r2SCAN+U shifted to the HSE06 gap predicts that Na2CaUO4 in P2/m has a n (λ = 589 nm, E at 30° to a) of 1.81, an index of refraction at 589 nm for light polarized 11° from the c-axis of 1.97 and a refractive index n along [010] at λ = 589 nm of 2.09.
r2SCAN shifted to the HSE06 gap gives KNiNpS3 in Cmcm a na(589 nm) of 4.01, a refractive index n along [010] at λ = 589 nm of 2.33 and an index of refraction along c at a wavelength of 589 nm of 3.38.
r2SCAN shifted to the HSE06 gap predicts that LiCaGdS3 in C2/m has an index of refraction at 589 nm for light polarized 5° from the c-axis of 2.41, a 589 nm index of refraction with vibration direction approximately normal to (100) of 2.46 and a refractive index n along [010] at λ = 589 nm of 2.47.
r2SCAN+rVV10 shifted to the HSE06 gap gives C22H30MgN4O12 in P-1, No. 2 a n (λ = 589 nm, E at 20° to a) of 1.58, an index of refraction at 589 nm along a principal axis tilted 33° from b of 1.80 and an index of refraction at 589 nm for light polarized 37° from the c-axis of 1.83.
r2SCAN shifted to the HSE06 gap with spin–orbit coupling gives Sr3BiV3O12 in C2/m a n (λ = 589 nm, E at 10° to a) of 2.13, a refractive index n along [010] at λ = 589 nm of 2.16 and an index of refraction at 589 nm for light polarized 37° from the c-axis of 2.18.
r2SCAN shifted to the HSE06 gap gives MgSO3 in P21/c an index of refraction at 589 nm for light polarized 3° from the c-axis of 1.66, a refractive index n along [010] at λ = 589 nm of 1.67 and a 589 nm index of refraction with vibration direction approximately normal to (100) of 1.74.
r2SCAN+U shifted to the HSE06 gap gives K3Ni2O4 in P21/m, No. 11 an index of refraction at 589 nm for light polarized 22° from the c-axis of 1.82, a n (λ = 589 nm, E at 44° to a) of 1.98 and a refractive index n along [010] at λ = 589 nm of 2.64.
r2SCAN shifted to the HSE06 gap with spin–orbit coupling predicts that LiAgPb2Br6 in R3, No. 146 has a refractive index for 589 nm light polarised normal to the c axis of 2.30 and an index of refraction along c at a wavelength of 589 nm of 2.24.
r2SCAN+U shifted to the HSE06 gap predicts that Rb2VF5 in P4/mmm has a refractive index for 589 nm light polarised normal to the c axis of 1.45 and an index of refraction along c at a wavelength of 589 nm of 1.42.
r2SCAN shifted to the HSE06 gap predicts that Na2SmSbS4 in P2/m, No. 10 has a refractive index at 589 nm nearly normal to the ab plane of 2.70, a refractive index n along [010] at λ = 589 nm of 3.06 and a n (λ = 589 nm, E at 5° to a) of 3.10.
r2SCAN+U shifted to the HSE06 gap predicts that Sr2Co2O5 in C2, No. 5 has a n (λ = 589 nm, E at 10° to a) of 2.10, a refractive index n along [010] at λ = 589 nm of 2.17 and a refractive index at 589 nm nearly normal to the ab plane of 2.22.
r2SCAN shifted to the HSE06 gap gives BaPdO3 in P63cm, No. 185 a refractive index for 589 nm light polarised normal to the c axis of 2.30 and an index of refraction along c at a wavelength of 589 nm of 2.65.
r2SCAN shifted to the HSE06 gap predicts that MgTiMoO6 in P42nm, No. 102 has a refractive index for 589 nm light polarised normal to the c axis of 2.67 and an index of refraction along c at a wavelength of 589 nm of 2.72.
r2SCAN+rVV10 shifted to the HSE06 gap predicts that C10H21ClN2O in P21, No. 4 has a refractive index at 589 nm nearly normal to the ab plane of 1.68, a refractive index n along [010] at λ = 589 nm of 1.69 and a n (λ = 589 nm, E at 9° to a) of 1.72.
r2SCAN+rVV10 shifted to the HSE06 gap predicts that RbAgTmCl5 in C2/c, No. 15 has a n (λ = 589 nm, E at 28° to a) of 1.72, an index of refraction at 589 nm for light polarized 44° from the c-axis of 1.75 and a refractive index n along [010] at λ = 589 nm of 1.76.
r2SCAN+rVV10 shifted to the HSE06 gap predicts that Rb2NaInAs2 in Ibam, No. 72 has a na(589 nm) of 3.04, a refractive index n along [010] at λ = 589 nm of 3.12 and an index of refraction along c at a wavelength of 589 nm of 3.28.
r2SCAN+U shifted to the HSE06 gap predicts that CaFeInO4 in Cmcm, No. 63 has a na(589 nm) of 1.90, a refractive index n along [010] at λ = 589 nm of 2.02 and an index of refraction along c at a wavelength of 589 nm of 2.05.
r2SCAN shifted to the HSE06 gap with spin–orbit coupling gives Mg3UN4 in I4/mmm, No. 139 a refractive index for 589 nm light polarised normal to the c axis of 2.59 and an index of refraction along c at a wavelength of 589 nm of 2.64.
r2SCAN shifted to the HSE06 gap predicts that CsRuIO6 in P312, No. 149 has a refractive index for 589 nm light polarised normal to the c axis of 3.10 and an index of refraction along c at a wavelength of 589 nm of 1.88.
r2SCAN shifted to the HSE06 gap gives RbBeScS3 in Cmcm, No. 63 a na(589 nm) of 2.36, a refractive index n along [010] at λ = 589 nm of 2.17 and an index of refraction along c at a wavelength of 589 nm of 2.32.
r2SCAN+rVV10 shifted to the HSE06 gap gives CaHI2 in C2/m a 589 nm index of refraction with vibration direction approximately normal to (100) of 1.88, a refractive index n along [010] at λ = 589 nm of 1.92 and an index of refraction at 589 nm for light polarized 7° from the c-axis of 1.93.
r2SCAN shifted to the HSE06 gap predicts that La2Cd2SbPO2 in P4mm, No. 99 has a refractive index for 589 nm light polarised normal to the c axis of 3.71 and an index of refraction along c at a wavelength of 589 nm of 3.63.
r2SCAN shifted to the HSE06 gap predicts that Cs3LiP2O7 in C2221, No. 20 has a na(589 nm) of 1.62, a refractive index n along [010] at λ = 589 nm of 1.63 and an index of refraction along c at a wavelength of 589 nm of 1.62.
r2SCAN shifted to the HSE06 gap gives Li4GdSbO6 in C2, No. 5 a refractive index at 589 nm nearly normal to the ab plane of 1.81, a n (λ = 589 nm, E at 5° to a) of 1.85 and a refractive index n along [010] at λ = 589 nm of 1.87.
r2SCAN+rVV10 shifted to the HSE06 gap gives Sr2I3Cl in C2/m, No. 12 a refractive index n along [010] at λ = 589 nm of 1.90, a n (λ = 589 nm, E at 29° to a) of 1.90 and an index of refraction at 589 nm for light polarized 54° from the c-axis of 1.92.
r2SCAN+rVV10 shifted to the HSE06 gap gives C14H9LaN2O10 in P-1, No. 2 a n (λ = 589 nm, E at 25° to a) of 1.58, an index of refraction at 589 nm along a principal axis tilted 19° from b of 2.01 and an index of refraction at 589 nm for light polarized 33° from the c-axis of 2.15.
r2SCAN shifted to the HSE06 gap predicts that SrGa2S4 in I422, No. 97 has a refractive index for 589 nm light polarised normal to the c axis of 2.22 and an index of refraction along c at a wavelength of 589 nm of 2.38.
r2SCAN+rVV10 shifted to the HSE06 gap gives KIBrF in R3m, No. 160 a refractive index for 589 nm light polarised normal to the c axis of 1.60 and an index of refraction along c at a wavelength of 589 nm of 2.21.
r2SCAN shifted to the HSE06 gap gives NiAsF in P21, No. 4 a n (λ = 589 nm, E at 45° to a) of 3.36, a refractive index n along [010] at λ = 589 nm of 5.95 and an index of refraction at 589 nm for light polarized 42° from the c-axis of 4.45.
r2SCAN+rVV10 shifted to the HSE06 gap predicts that TlPb2PuCl8 in Pmmm, No. 47 has a na(589 nm) of 1.93, a refractive index n along [010] at λ = 589 nm of 1.95 and an index of refraction along c at a wavelength of 589 nm of 1.95.
r2SCAN+rVV10 shifted to the HSE06 gap gives C24H26N6O4 in P-1, No. 2 an index of refraction at 589 nm for light polarized 9° from the c-axis of 1.72, a n (λ = 589 nm, E at 13° to a) of 1.83 and an index of refraction at 589 nm along a principal axis tilted 30° from b of 1.87.
r2SCAN+rVV10 shifted to the HSE06 gap predicts that Ba2H2Se in P-3m1, No. 164 has a refractive index for 589 nm light polarised normal to the c axis of 2.08 and an index of refraction along c at a wavelength of 589 nm of 2.12.